At the r²SCAN+rVV10 level, an m-HfO2 (-111) slab in vacuum (P21/c, 6 cation layers) (bare, doped with 2 N for O and 1 O vacancy per 44 Å² cell, dopants in the second cation layer) (remark: not checked against measurements; includes a move of the O vacancy to the surface) shows a layer-resolved mean bond-vector change on doping, cation layer 1 from the dopant side of 0.82 angstrom, a layer-resolved mean bond-vector change on doping, cation layer 2 from the dopant side of 0.35 angstrom, a layer-resolved mean bond-vector change on doping, cation layer 3 from the dopant side of 0.14 angstrom, a layer-resolved mean bond-vector change on doping, cation layer 4 from the dopant side of 0.07 angstrom, a layer-resolved mean bond-vector change on doping, cation layer 5 from the dopant side of 0.04 angstrom and a layer-resolved mean bond-vector change on doping, cation layer 6 from the dopant side of 0.03 angstrom.
At the harmonic transition-state theory on RPBE//rev-vdW-DF2 level, the reaction Mo((CH3)3CNH)((CH3)3CN)(NH)* → Mo((CH3)3CNH)((CH3)3CN)N* + H* on Mo/N-terminated β-Mo2N(001) shows a log10 of the forward rate coefficient in s⁻¹ at 200 °C of 4.9, a log10 of the forward rate coefficient in s⁻¹ at 300 °C of 6.3, a log10 of the forward rate coefficient in s⁻¹ at 400 °C of 7.4 and a log10 kb (s⁻¹ per site, unit coverages) at 300 °C of 4.5.
According to LAK on r²SCAN geometries, a Ga atom (bonded to 5 O; to 4 O without the defect; 2.84 Å from the defect) at an O vacancy (charge +2; the missing O was bonded to 3 Ga; nearest metals Ga at 2.4 Å, Ga at 2.8 Å, Ga at 2.9 Å, Ga at 3.2 Å and Ga at 3.3 Å) in amorphous oxide with a metal composition of In:Ga:Zn = 1:4:1 (remark: such values missed their lab check; a learned potential made the glass; includes a lasting rearrangement of the glass) has a gallium-71 quadrupolar coupling C_Q of -15.3 MHz.
According to rev-vdW-DF2, SiH2Cl adsorbed on Si-terminated IrSi(011) (axes b < a < c) precovered with 5.1 F per nm² (1.57 nm² cell) has a nearest surface Ir distance from adsorbate Si of 2.38 angstrom, a nearest surface Ir distance from adsorbate Cl of 2.74 angstrom, a maximum Si–H bond distance in the adsorbate of 1.49 angstrom and an intra-adsorbate Si–Cl bond length of 2.13 angstrom.
According to HSE06 ΔSCF on r²SCAN+rVV10 geometries, a surface Ga atom (bonded to 3 N, and to Cl of the adsorbate; level with the adsorbate-free surface's top heavy atom; one of 2 alike) beside intact adsorbed TiCl4 on clean GaN(10-10) slab (1.01 nm⁻² coverage) (remark: its lab check passed, but had no case like this; partly dissociated, with a bond stretched by over 18%) has a Ga 2p3/2 relative binding energy (substrate line set to zero) of 0.37 eV.
According to r²SCAN+rVV10, the reaction Si-H* + Al2Me6 → Si-Al2Me5* + CH4 (ligand exchange on a hydrogen-ended surface) on H-terminated Si(100)-(2×1) with one H per dimer atom (cell area 1.18 nm²) has a zero-point correction to the barrier height measured from the adsorbed reactants of -0.04 eV, a ΔZPE‡ relative to the separated reactants of -0.04 eV, a ZPE correction to the pre-reaction adsorption energy of 0.00 eV and a ΔZPE (separated reactants → separated products) of 0.04 eV.
At the rev-vdW-DF2 level, H2 adsorbed on the Al/Rh-terminated (110) surface of RhAl precovered with Al at 15.8 nm⁻² (supercell area of 1.01 nm²) shows a H–H bond length in the adsorbate of 0.75 angstrom.
At the r²SCAN+rVV10 + harmonic transition-state theory on rescaled r²SCAN geometries and vibrations level, Br(i) diffusion in hexagonal tungsten carbide (P-6m2, no. 187) (Br sitting on an C site, C displaced, lowest-diffusivity direction, parallel to [001]) (remark: not checked against measurements; the small cell strains the interstitial, raising its energy; the small cell strains the saddle, raising its energy; one saddle of the network is mostly a move of host atoms, with an assumed prefactor; a lower path may have been missed; most of the impurity would be trapped at vacancies, so a measured diffusivity would be lower) shows a log₁₀[D(100 °C)/(m² s⁻¹)] of -95.0, a log₁₀[D(400 °C)/(m² s⁻¹)] of -55.9, a log₁₀[D(800 °C)/(m² s⁻¹)] of -37.8, an apparent activation energy of the diffusion coefficient at 400 °C of 6.50 eV and a log₁₀[D₀/(m² s⁻¹)] at 400 °C of -7.2.
According to ωB97M-V//ωB97X-D3(BJ), the reactant complex (RC) for Ti(CH3)Cl3 + (CH3)3CNH2 → Ti((CH3)3CNH)(CH3)Cl2 + HCl (protolysis, gas phase) (spin-zero state) (remark: not checked against measurements) has a relative enthalpy at 298 K (vs. separated reactants) of -68.6 kJ/mol.
At the TASK on r²SCAN+rVV10 geometries level, Ta_Hf-doped HfS2 (P-3m1) at 2.08% site fraction, 3.1×10²⁰ Ta/cm³ (layered crystal in bulk form, neutral dopant superlattice, r2SCAN+rVV10 cell parameters of the undoped host, SOC excluded) (remark: not checked against measurements) shows a computed average energy above Ev of the dopant-induced gap band in the majority-spin channel of 1.47 eV, a computed energy of the in-gap impurity band bottom in the majority-spin channel with respect to the valence band edge of 1.38 eV, a computed majority-spin in-gap impurity band maximum above the valence band edge of 1.53 eV, an occupancy of the majority-spin in-gap impurity band of 100 %, a Ta site-projected character of the majority-spin impurity band (IB) within the bandgap of 52 % and a degree of localisation of the majority-spin in-gap impurity band on the atoms neighbouring Ta of 14 %.
According to rev-vdW-DF2 on r²SCAN+rVV10 geometries, the reaction Al-N + NH3 → Al-NH2 + H-N of one molecule with one Al-N bond in Al3O3N glass (at one 1.88 Å bond picked for a low transition state and for a low product, with the attacked Al bonded to 4 O and 1 N, and the leaving N to 4 Al at angles of 89°, 109° and 110° to the bond) (remark: barely checked against measurements; a learned potential made the glass; other bonds change too; probably about 0.2 eV too low, to judge by coupled cluster on molecules; the search is unsure in glasses with a metal; includes the molecule's move from another atom, where it may react more easily; the attacked bond doesn't fully break) has a reaction barrier measured from the molecule's most stable state beside the bond of 0.82 eV.
According to rev-vdW-DF2//r²SCAN+rVV10, the reaction O(surface) + 2 HBr(g) → 2 Br(surface) + H2O(g) on hexagonal La2O3 (0001), bare before modification, with 3.3 O/nm² substituted by 2 Br each (1.20 nm² supercell) (remark: not checked against measurements; a rebuilt layer, which a real surface needn't reach) has a ΔEr averaged over coverage from 0 to this value of -2.74 eV and an incremental reaction energy, averaged from 1.7 per nm² up to this coverage of -3.02 eV.
At the r2SCAN meta-GGA level, Ge on N's site in MoN (Pnma) shows a QTAIM atomic charge q(Ge) of -0.56 e, a μ(Ge) of 0 Bohr magnetons, a relaxation volume ΔV_rel of 12.9 Å3, a minimum Ge-Mo distance of 2.34 angstrom and a minimum Ge-N distance of 2.87 angstrom.
According to r2SCAN meta-GGA, an O atom (bonded to 1 In, 1 Ga and 1 Zn; 2.62 Å from the defect) at an O vacancy holding one H (charge -1; as H on metal; the missing O was bonded to 1 In, 2 Ga and 1 Zn; nearest metals Ga at 1.5 Å, Zn at 1.7 Å, In at 2.4 Å, Ga at 2.5 Å and Ga at 2.9 Å) in InGaZnO4 in the amorphous phase (remark: not checked against measurements; a learned potential made the glass; it may ionize in a larger cell; metals trap two of the electrons, and in HSE06 such forms are almost never as stable as charge +1; without the cell's charged background, about 0.2 eV higher per unit of positive charge; with the core hole its sign may differ) has an O 1s binding energy shift without final-state effects, relative to the O average in the defect-free film of -0.36 eV and an initial-state O 1s core-level binding energy shift relative to the same atom in the defect-free structure of -0.09 eV.
At the HSE06 (relaxed in HSE06) level, Cl on O's site in amorphous In-Ga-Zn oxide (In:Ga:Zn = 5:1:6) (at an O site originally bonded to Zn at 1.90 Å, Zn at 1.93 Å, In at 2.09 Å) (remark: a learned potential made the glass; not checked against measurements; one site in one model; a lower form exists; includes a lasting rearrangement of the glass) shows a Fermi level, counted upwards from the conduction band minimum, at which the ion takes two electrons and parts into a neutral O vacancy and a distant ion (charge +1) of 0.90 eV.
According to TASK on r²SCAN+rVV10 geometries, a ferroelectric o-phase (Pca21) Hf0.5Zr0.5O2 (001) layer between two grounded Mo (110) contacts (8 cation planes thick, ordered alloy, bcc Mo strained to fit the film, single domain, polarization counted from cubic fluorite, with Si in place of all the outermost cations at its top interface) (remark: not checked against measurements; an interface reacted) has a ΔΦBn (mean of top and bottom interfaces, up minus down polarization) of -0.37 eV.
According to PBEsol (partly with r²SCAN force constants) + T-matrix and Boltzmann transport, Sb on Zn's site in ZnTe (F-43m) (charge +1, no free-carrier scattering, 1e20 defects/cm³, 300 K, relaxation-time approximation) (remark: the same calculation in r2SCAN missed its lab check on dopants that give free carriers; the defect's scattering is probably a little low; from a small supercell, whose images affect the defect strongly) has a 50% accumulation frequency of the lattice thermal conductivity of 1.3 THz and a phonon MFP at 50% thermal conductivity accumulation of 60 nm.
According to r²SCAN on HSE06 geometries, the Si(C)-Cl(C) associate in 4H-silicon carbide (P63mc, no. 186) (4H polytype, charge +2, spin 1/2, on the hexagonal site of C and the quasi-cubic site of C, about Cs symmetry, nucleus: C with 4 Si at 1.87 to 1.90 Å, 4.37 Å from the atom with the most spin, mean of 2 alike) (remark: in a test radical the isotropic part was over 25% off the all-electron value) has an A_iso(¹³C) of 21.0 MHz and a ¹³C anisotropic hyperfine parameter b (A∥ = a + 2b) of 1.18 MHz.
At the r²SCAN molecular dynamics level, one impact of a neutral 25 eV Ar atom on Cl-terminated Ge(100)-(2×1) (one Cl per dimer atom) (incident along the surface normal, on a trajectory passing 0.90 Å from the Cl atom 2.0 Å above the top and 0.65 Å from the Ge atom at the top, substrate at 0 K, depth measured down from the topmost host atom, negative above it) (remark: one trajectory, not a mean) shows a potential energy change at 1.2 fs of -0.01 eV, a potential energy change at 7.1 fs of 0.06 eV, a potential energy change at 13 fs of 0.89 eV, a potential energy change at 19.3 fs of 5.27 eV, a potential energy change at 25.1 fs of 10.24 eV and a potential energy change at 26.9 fs of 9.94 eV.
At the r2SCAN meta-GGA level, an O atom (bonded to 3 In and 1 Ga; 2.78 Å from the defect) at an O vacancy with one H 2.1 Å away (charge -1; as H on metal; the missing O was bonded to 2 In and 1 Ga; the metals nearest to the vacant site are Ga at 1.6 Å, In at 2.0 Å, In at 2.2 Å, In at 3.7 Å and Ga at 3.7 Å) in non-crystalline In-Ga oxide of metal composition In:Ga = 1:1 (remark: not checked against measurements; a learned potential made the glass; it may ionize in a larger cell; metals trap two of the electrons, and in HSE06 such forms are almost never as stable as charge +1; without the cell's charged background, about 0.2 eV higher per unit of positive charge; with the core hole its sign may differ) shows an O 1s binding energy shift without final-state effects, relative to the O average in the defect-free film of 0.31 eV and an initial-state O 1s core-level binding energy shift relative to the same atom in the defect-free structure of -0.25 eV.
At the r²SCAN on HSE06 geometries level, Al on Zr's site next to Hf on Zr's site in monoclinic ZrO2 (P21/c) (charge 0, spin 1/2, about C1 symmetry, nucleus: Zr with 7 O at 2.03 to 2.33 Å, 2.33 Å from the atom with the most spin) (remark: a lower, rearranged state exists) shows an e²qQ/h (⁹¹Zr) of -33.0 MHz and a net spin within the atom's Voronoi cell of -0.011 electrons.
According to DD-PBE0 on HSE06 geometries, the Hg(Al) defect in alpha-aluminum oxide (R-3c, no. 167) (charge +1, spin 1, about C3 symmetry, nucleus: Al with 6 O at 1.83 to 2.03 Å, 2.82 Å from the atom with the most spin) (remark: the isotropic part lacks core polarization) has an isotropic hyperfine parameter a for ²⁷Al of -5.79 MHz and a b(²⁷Al) = (A∥ − A_iso)/2 of 0.23 MHz.
At the CCSD(T)//ωB97X-D3(BJ) level, the gas-phase dissociative electron attachment e⁻ + CuH(vtms) → Cu(vtms) + H⁻ (vtms: vinyltrimethylsilane) (remark: not checked against measurements) shows an Eth (thermochemical, 0 K) of 2.89 eV.
According to r²SCAN on r²SCAN+rVV10 geometries, the reaction Si-O + NH3 → Si-NH2 + H-O of one molecule with one Si-O bond in CaMgSi2O6 glass (lowest of all such bonds tested) (remark: barely checked against measurements; a learned potential made the glass; probably about 0.2 eV too low, to judge by coupled cluster on molecules; the search is unsure in glasses with a metal) has a transition-state energy relative to the gas-phase molecule and pristine glass of 1.36 eV.
At the r²SCAN on HSE06 geometries level, the W(Hf) defect in ordered Hf0.5Zr0.5O2 (Pc, no. 7) (polar orthorhombic phase, Hf and Zr in alternate (001) planes, charge -1, spin 3/2, about C1 symmetry, nucleus: Zr with 7 O at 2.05 to 2.24 Å, 3.41 Å from the atom with the most spin) (remark: hardly checked against measurements for such a metal; the isotropic part is numerically unsure by about 3 MHz; the isotropic part lacks core polarization; in a test radical the isotropic part was over 25% off the all-electron value) shows a ⁹¹Zr Fermi contact term A_iso of -4.64 MHz.
According to HISS, the V(Si)-B(Si) associate in zinc-blende Si0.5Ge0.5 (F-43m, no. 216) (ordered-alloy cell, N↑ − N↓ equivalent to 1 μB with defect charge -2 and 0 μB with defect charge -3) (remark: the spin is unsure; the same atoms are lower as another defect; the pair isn't bound at some charges; this method missed its lab check) has an E(2-/3-) - E_VBM of 1.34 eV and an E_CBM - E(2-/3-) of 0.01 eV.
According to harmonic transition-state theory on RPBE//rev-vdW-DF2, the N2H4* → 2 NH2* step on the Ir(111) surface at an EtCp precoverage of 1.2 per nm² (supercell area of 1.61 nm²) (remark: any barrier to entering the layer is left out) has a log10 of the reactive uptake coefficient at 300 °C, excluding site blocking by the layer of -2.7.
According to HSE06 hybrid DFT, a vacancy of Mg in MgO (Fm-3m) (net spin 3 μB at charge +1 and 2 μB at charge 0) has a ΔQ (+1/0) of 1.32 amu^½ Å and a maximum displacement of any atom between the q = +1 and q = 0 geometries of 0.12 angstrom.
At the binary-encounter-Bethe (BEB) theory on G0W0 levels//ωB97X-D3(BJ) level, gaseous ZrCl3(NiPr2) (name: trichloro(diisopropylamido)zirconium) (remark: not checked against measurements) shows a total ionization cross section at an incident electron energy of 10 eV of 0.106 Å², a total ionization cross section at an incident electron energy of 12 eV of 0.597 Å², a total ionization cross section at an incident electron energy of 15 eV of 4.41 Å², a total ionization cross section at an incident electron energy of 20 eV of 12.4 Å², a total ionization cross section at an incident electron energy of 30 eV of 23.4 Å² and a total ionization cross section at an incident electron energy of 50 eV of 32.2 Å².
At the ωB97M-V//ωB97X-D3(BJ) level, the gas-phase abstraction Cu(P(CH3)3)(acac) + O → Cu(P(CH2)(CH3)2)(acac) + OH (acac: acetylacetonate) shows a ratio of the Eckart tunneling-corrected to the uncorrected rate constant for the highest TS at 100 °C of 1, a ratio of the Eckart tunneling-corrected to the uncorrected rate constant for the highest TS at 200 °C of 1, a ratio of the Eckart tunneling-corrected to the uncorrected rate constant for the highest TS at 300 °C of 1 and a ratio of the Eckart tunneling-corrected to the uncorrected rate constant for the highest TS at 400 °C of 1.
According to DFT (PBEsol), a single Nb adatom on the W(100) surface (remark: the same calculation in r2SCAN+rVV10 missed its lab check on barriers) has a ΔE_hop, easy direction of 1.611 eV, a hopping barrier in the direction with the second-lowest diffusion barrier of 2.294 eV and an activation energy for adatom exchange with a surface atom of 2.007 eV.
According to ωB97M-V/C-PCM//B3LYP-D4, the aqueous cleavage of the Si-O bond of Si(OH)2F-OH by HO2⁻ (keeping its O-O bond) (plus 3 explicit H2O, etchant conc. 1 M, proceeding associatively) (remark: this method missed its lab check) has a Gibbs free energy barrier at 25 °C (largest rise from the reactants or any preceding minimum) of 56.0 kJ/mol and a log10 k (Eyring, per bond, k in s⁻¹, 25 °C, 1 M etchant) of 3.0.